{"formula": "orthorhombic ScAgGa intermetallic", "sg": "Immm", "case": "(100) surface, thickness t = 8.9 Å", "xc": "vdW-DF2", "remark": "doubtful: it includes the strain energy of another functional's geometry", "surface energy [J m⁻²]": 0.9}
{"formula": "orthorhombic Nb5Ru6Pt intermetallic", "sg": "Immm", "case": "(001) surface, thickness t = 12.7 Å", "xc": "PBEsol", "surface energy [J m⁻²]": 2.8}
{"formula": "HfCrFeAl", "sg": "F-43m", "case": "(110) surface, 6.5 Å film", "xc": "PBEsol", "surface energy [J m⁻²]": 2.5}
{"formula": "tetragonal CaMgPt2Al intermetallic", "sg": "I-4m2", "case": "(100) surface, thickness t = 10.2 Å", "xc": "rev-vdW-DF2", "remark": "doubtful: it includes the strain energy of another functional's geometry", "surface energy [J m⁻²]": 1.2}
{"formula": "orthorhombic vanadium gold sulfide V2AuS4", "sg": "Imm2", "case": "(110) surface, thickness t = 12.3 Å", "xc": "HSE12s", "remark": "doubtful: it includes the strain energy of another functional's geometry", "surface energy [J m⁻²]": 0.7}
{"formula": "tetragonal Ag8Al intermetallic", "sg": "I4/mmm", "case": "(100) surface, thickness t = 17.1 Å", "xc": "EAM (force field)", "surface energy [J m⁻²]": 1.1}
{"formula": "tetragonal GaAl2BN4", "sg": "I-4", "case": "(100) surface, thickness t = 10.6 Å", "xc": "PET-MAD-S 1.6+D3(BJ) (machine-learned potential)", "surface energy [J m⁻²]": 5.3}
{"formula": "LaRhNiP2", "sg": "P4/nmm", "case": "(100) surface, 10.2 Å film", "xc": "r2SCAN+rVV10", "surface energy [J m⁻²]": 1.4}
{"formula": "rhombohedral LaPdCuGa intermetallic", "sg": "R3m", "case": "(11-20) surface, thickness t = 6.5 Å", "xc": "r2SCAN", "surface energy [J m⁻²]": 1.1}
{"formula": "rhombohedral Ta7Ir6 intermetallic", "sg": "R-3m", "case": "(10-11) surface, thickness t = 13.4 Å", "xc": "HSE03", "remark": "doubtful: it includes the strain energy of another functional's geometry", "surface energy [J m⁻²]": 3.0}
{"formula": "tetragonal CdZn2SeTe2", "sg": "I-4m2", "case": "(100) surface, thickness t = 6.4 Å", "xc": "PBEsol", "surface energy [J m⁻²]": 0.3}
{"formula": "hexagonal rubidium yttrium thallium sulfide RbY2TlS4", "sg": "P-6m2", "case": "(11-20) surface, thickness t = 4.0 Å", "xc": "MACE-MPA-0 (machine-learned potential)", "surface energy [J m⁻²]": 0.4}